Calculated properties

Pd6AgBi in No. 123 / r2SCAN / calculated band gap in the presence of spin-orbit coupling: 0.00 eV